Simulation summary

LAK with a full core hole on r2SCAN geometries predicts that the mean spectrum of 8 random O atoms in amorphous indium gallium zinc oxide with an atomic ratio of In:Ga:Zn = 1:1:2 (quenched sample no. 3, free of defects, convolved with a 1 eV broadening function, energies calibrated on the observed peak of ZnO) (remark: such values missed their lab check; a learned potential made the glass) has an onset of the O K-edge absorption (where the cross-section reaches 0.25 Mb) of 532.03 eV, a centroid of the O K-edge absorption (over 528 to 548 eV) of 538.44 eV and a peak energy of the O K-edge absorption (the only peak) of 535.9 eV.
r2SCAN with a full core hole gives an O atom (neighbours Ga at 1.77 Å (which has 4 O), Zn at 1.91 Å (4 O), Zn at 1.94 Å (5 O)) in InGaZnO4 in a low-density amorphous state at 5.53 g/cm³ (quenched sample no. 2, free of defects, convolved with a 1 eV broadening function, energies calibrated on the observed peak of ZnO) (remark: such values missed their lab check; a learned potential made the glass) an onset of the O K-edge absorption (where the cross-section reaches 0.25 Mb) of 532.12 eV, a centroid of the O K-edge absorption (over 528 to 548 eV) of 538.51 eV, a peak energy of the O K-edge absorption (1st of 2 peaks) of 535.5 eV and a peak energy of the O K-edge absorption (2nd of 2 peaks) of 537.5 eV.
r2SCAN with a full core hole gives an O atom (neighbours Ga at 1.93 Å (which has 4 O), Zn at 1.98 Å (4 O), Zn at 1.99 Å (5 O), In at 2.17 Å (6 O); 2.52 Å from the defect) at an O vacancy (charge 0; the missing O was bonded to 1 In, 1 Ga and 2 Zn; nearest metals Zn at 1.5 Å, Ga at 1.7 Å, In at 1.9 Å, Zn at 2.6 Å and Zn at 3.6 Å) in amorphous indium gallium zinc oxide with an atomic ratio of In:Ga:Zn = 2:1:2 (broadened by 1 eV, energy scale aligned to the experimental peak of ZnO) (remark: such values missed their lab check; a learned potential made the glass) an onset of the O K-edge absorption (where the cross-section reaches 0.25 Mb) of 532.10 eV, a centroid of the O K-edge absorption (over 528 to 548 eV) of 538.86 eV, a peak energy of the O K-edge absorption (1st of 3 peaks) of 535.5 eV, a peak energy of the O K-edge absorption (2nd of 3 peaks) of 537.8 eV and a peak energy of the O K-edge absorption (3rd of 3 peaks) of 545.0 eV.
r2SCAN with a full core hole predicts that an O atom (neighbours Ga at 1.84 Å (which has 4 O), In at 2.12 Å (5 O), In at 2.15 Å (6 O)) in amorphous indium gallium zinc oxide with an atomic ratio of In:Ga:Zn = 3:1:1 (quenched sample no. 2, free of defects, convolved with a 1 eV broadening function, energies calibrated on the observed peak of ZnO) (remark: such values missed their lab check; a learned potential made the glass) has an onset of the O K-edge absorption (where the cross-section reaches 0.25 Mb) of 531.87 eV, a centroid of the O K-edge absorption (over 528 to 548 eV) of 538.49 eV, a peak energy of the O K-edge absorption (1st of 4 peaks) of 533.9 eV, a peak energy of the O K-edge absorption (2nd of 4 peaks) of 536.3 eV, a peak energy of the O K-edge absorption (3rd of 4 peaks) of 541.6 eV and a peak energy of the O K-edge absorption (4th of 4 peaks) of 545.1 eV.
r2SCAN with half a core hole predicts that an O atom (neighbours Ga at 1.93 Å (which has 4 O), Ga at 2.02 Å (4 O), Zn at 2.07 Å (5 O), In at 2.30 Å (5 O); 2.9 Å from the defect) at an O vacancy (charge +2; the missing O was bonded to 2 Ga and 1 Zn; nearest metals Zn at 2.2 Å, Ga at 2.3 Å, Ga at 2.6 Å, Zn at 3.3 Å and Zn at 3.5 Å) in amorphous indium gallium zinc oxide with an atomic ratio of In:Ga:Zn = 1:2:1 (broadened by 1 eV, energy scale aligned to the experimental peak of ZnO) (remark: such values missed their lab check; a learned potential made the glass) has an onset of the O K-edge absorption (where the cross-section reaches 0.25 Mb) of 531.73 eV, a centroid of the O K-edge absorption (over 528 to 548 eV) of 538.82 eV, a peak energy of the O K-edge absorption (1st of 3 peaks) of 534.5 eV, a peak energy of the O K-edge absorption (2nd of 3 peaks) of 536.3 eV and a peak energy of the O K-edge absorption (3rd of 3 peaks) of 540.9 eV.
r2SCAN with a full core hole gives an O atom (neighbours Ga at 1.88 Å (which has 4 O), In at 2.09 Å (5 O), In at 2.18 Å (5 O), In at 2.58 Å (6 O); 2.48 Å from the defect) at an O vacancy (charge +2; the missing O was bonded to 3 In; nearest metals In at 2.3 Å, In at 2.3 Å, In at 2.5 Å, In at 3.1 Å and In at 3.2 Å) in amorphous In-Ga-Zn oxide (In:Ga:Zn = 10:1:1) (1 eV broadening, energy scale calibrated to ZnO's measured peak) (remark: such values missed their lab check; a learned potential made the glass) an onset of the O K-edge absorption (where the cross-section reaches 0.25 Mb) of 531.77 eV, a centroid of the O K-edge absorption (over 528 to 548 eV) of 538.45 eV, a peak energy of the O K-edge absorption (1st of 3 peaks) of 534.2 eV, a peak energy of the O K-edge absorption (2nd of 3 peaks) of 537.7 eV and a peak energy of the O K-edge absorption (3rd of 3 peaks) of 546.1 eV.
LAK with a full core hole on r2SCAN geometries gives an O atom (neighbours Ga at 1.88 Å (which has 4 O), Zn at 1.98 Å (4 O), Zn at 2.10 Å (4 O), In at 2.25 Å (5 O)) in amorphous indium gallium zinc oxide with an atomic ratio of In:Ga:Zn = 1:3:6 (quenched sample no. 2, free of defects, convolved with a 1 eV broadening function, energies calibrated on the observed peak of ZnO) (remark: such values missed their lab check; a learned potential made the glass) an onset of the O K-edge absorption (where the cross-section reaches 0.25 Mb) of 532.29 eV, a centroid of the O K-edge absorption (over 528 to 548 eV) of 538.28 eV, a peak energy of the O K-edge absorption (1st of 3 peaks) of 533.9 eV, a peak energy of the O K-edge absorption (2nd of 3 peaks) of 537.2 eV and a peak energy of the O K-edge absorption (3rd of 3 peaks) of 542.5 eV.
r2SCAN with half a core hole gives an O atom (neighbours In at 2.03 Å (which has 6 O), In at 2.06 Å (5 O), In at 2.11 Å (6 O)) in In2O3 with an amorphous structure (quenched sample no. 3, free of defects, convolved with a 1 eV broadening function, energies calibrated on the observed peak of ZnO) (remark: such values missed their lab check; a learned potential made the glass) an onset of the O K-edge absorption (where the cross-section reaches 0.25 Mb) of 531.13 eV, a centroid of the O K-edge absorption (over 528 to 548 eV) of 538.46 eV, a peak energy of the O K-edge absorption (1st of 4 peaks) of 533.1 eV, a peak energy of the O K-edge absorption (2nd of 4 peaks) of 535.2 eV, a peak energy of the O K-edge absorption (3rd of 4 peaks) of 539.1 eV and a peak energy of the O K-edge absorption (4th of 4 peaks) of 541.2 eV.
r2SCAN with a full core hole gives an O atom (neighbours Zn at 1.91 Å (which has 4 O), Zn at 2.00 Å (4 O), Zn at 2.03 Å (5 O), In at 2.12 Å (5 O)) in amorphous indium gallium zinc oxide with an atomic ratio of In:Ga:Zn = 5:1:3 (quenched sample no. 1, free of defects, convolved with a 1 eV broadening function, energies calibrated on the observed peak of ZnO) (remark: such values missed their lab check; a learned potential made the glass) an onset of the O K-edge absorption (where the cross-section reaches 0.25 Mb) of 532.13 eV, a centroid of the O K-edge absorption (over 528 to 548 eV) of 538.61 eV, a peak energy of the O K-edge absorption (1st of 2 peaks) of 534.8 eV and a peak energy of the O K-edge absorption (2nd of 2 peaks) of 544.5 eV.
LAK with a full core hole on r2SCAN geometries gives an O atom (neighbours Ga at 1.87 Å (which has 4 O), In at 2.08 Å (5 O), In at 2.48 Å (6 O)) in amorphous In-Ga-Zn oxide (In:Ga:Zn = 1:3:2) (defect-free, quenched sample 1, 1 eV broadening, energy scale calibrated to ZnO's measured peak) (remark: such values missed their lab check; a learned potential made the glass) an onset of the O K-edge absorption (where the cross-section reaches 0.25 Mb) of 531.23 eV, a centroid of the O K-edge absorption (over 528 to 548 eV) of 538.23 eV, a peak energy of the O K-edge absorption (1st of 2 peaks) of 533.3 eV and a peak energy of the O K-edge absorption (2nd of 2 peaks) of 540.1 eV.
r2SCAN with a full core hole gives an O atom (neighbours In at 2.12 Å (which has 5 O), In at 2.17 Å (6 O), In at 2.20 Å (6 O), In at 2.30 Å (6 O)) in amorphous oxide of In and Ga in the atomic ratio 1:1 (quenched sample no. 3, free of defects, convolved with a 1 eV broadening function, energies calibrated on the observed peak of ZnO) (remark: such values missed their lab check; a learned potential made the glass) an onset of the O K-edge absorption (where the cross-section reaches 0.25 Mb) of 531.87 eV, a centroid of the O K-edge absorption (over 528 to 548 eV) of 538.16 eV, a peak energy of the O K-edge absorption (1st of 3 peaks) of 533.3 eV, a peak energy of the O K-edge absorption (2nd of 3 peaks) of 536.4 eV and a peak energy of the O K-edge absorption (3rd of 3 peaks) of 538.8 eV.
LAK with a full core hole on r2SCAN geometries gives an O atom (neighbours Zn at 1.93 Å (which has 4 O), Zn at 1.96 Å (4 O), Zn at 2.00 Å (4 O), In at 2.26 Å (6 O)) in amorphous oxide of In and Zn in the atomic ratio 1:3 (quenched sample no. 3, free of defects, convolved with a 1 eV broadening function, energies calibrated on the observed peak of ZnO) (remark: such values missed their lab check; a learned potential made the glass) an onset of the O K-edge absorption (where the cross-section reaches 0.25 Mb) of 532.06 eV, a centroid of the O K-edge absorption (over 528 to 548 eV) of 538.53 eV, a peak energy of the O K-edge absorption (1st of 3 peaks) of 533.8 eV, a peak energy of the O K-edge absorption (2nd of 3 peaks) of 536.1 eV and a peak energy of the O K-edge absorption (3rd of 3 peaks) of 539.7 eV.
r2SCAN with a full core hole gives an O atom (neighbours Ga at 1.86 Å (which has 4 O), Ga at 1.87 Å (4 O), In at 2.18 Å (6 O)) in amorphous indium gallium zinc oxide with an atomic ratio of In:Ga:Zn = 4:2:3 (quenched sample no. 3, free of defects, convolved with a 1 eV broadening function, energies calibrated on the observed peak of ZnO) (remark: such values missed their lab check; a learned potential made the glass) an onset of the O K-edge absorption (where the cross-section reaches 0.25 Mb) of 532.45 eV, a centroid of the O K-edge absorption (over 528 to 548 eV) of 538.66 eV, a peak energy of the O K-edge absorption (1st of 3 peaks) of 534.8 eV, a peak energy of the O K-edge absorption (2nd of 3 peaks) of 538.3 eV and a peak energy of the O K-edge absorption (3rd of 3 peaks) of 544.6 eV.